Computed values

- one He atom on free-standing monolayer 1H-MoS2 with one S vacancy in the upper face: rev-vdW-DF2 on r2SCAN+rVV10 geometries (remark: r2SCAN+rVV10 missed its lab check on the few such cases measured; partly strain, at r2SCAN+rVV10's lattice constant) relative energy of the membrane-crossing TS (free gas + sheet = 0) 5.10 eV, barrier to pass through the sheet from its physisorption well on the upper side 5.13 eV
- one He atom on free-standing graphene with a divacancy whose 4 rim atoms are replaced by N: HSE06-D3(BJ) on r2SCAN+rVV10 geometries (remark: r2SCAN+rVV10 missed its lab check on the few such cases measured; partly strain, at r2SCAN+rVV10's lattice constant) relative energy of the membrane-crossing TS (free gas + sheet = 0) 1.70 eV, ΔE‡ for passage through the sheet from the physisorption well 1.72 eV
- one HF molecule on free-standing monolayer 1H-WSe2 with two Se vacancies, one in each face and as close as they can be: HSE06-D3(BJ) on r2SCAN+rVV10 geometries (remark: r2SCAN+rVV10 missed its lab check on the few such cases measured; one such state, which may not be the lowest) energy relative to the free gas (dissociated and chemisorbed) -0.66 eV
- one He atom on defective freestanding ML 1H-WS2 (single S vacancy in the top plane): r2SCAN+rVV10 (remark: r2SCAN+rVV10 missed its lab check on the few such cases measured) relative energy of the membrane-crossing TS (free gas + sheet = 0) 5.76 eV, adsorption energy (in its physisorption well on the upper side, negative if bound) -0.022 eV, barrier to pass through the sheet from its physisorption well on the upper side 5.78 eV
- free-standing graphene sheet with a six-atom vacancy (one ring), N substituted at its 6 edge sites and one CO molecule on top: RPBE-D3(0) on r2SCAN+rVV10 geometries (remark: r2SCAN+rVV10 missed its lab check on the few such cases measured; partly strain, at r2SCAN+rVV10's lattice constant) relative energy of the membrane-crossing TS (free gas + sheet = 0) 0.347 eV, ΔE‡ for passage through the sheet from the physisorption well 0.54 eV
- one Kr atom on free-standing graphene with a six-atom hole (one ring) whose 6 rim atoms each carry one H: RPBE-D3(0) on r2SCAN+rVV10 geometries (remark: r2SCAN+rVV10 missed its lab check on the few such cases measured; partly strain, at r2SCAN+rVV10's lattice constant) relative energy of the membrane-crossing TS (free gas + sheet = 0) 2.73 eV, ΔE‡ for passage through the sheet from the physisorption well 2.87 eV
- one O2 molecule on free-standing monolayer 1H-WS2 with two S vacancies, one in each face and as close as they can be: r2SCAN+rVV10 (remark: r2SCAN+rVV10 missed its lab check on the few such cases measured; one such state, which may not be the lowest) energy relative to the free gas (dissociated and chemisorbed) -8.99 eV
- one H2 molecule on free-standing monolayer h-BN with a divacancy: rev-vdW-DF2 on r2SCAN+rVV10 geometries (remark: r2SCAN+rVV10 missed its lab check on the few such cases measured; bonds of the sheet break open; one such state, which may not be the lowest) energy relative to the free gas (dissociated and chemisorbed) -3.60 eV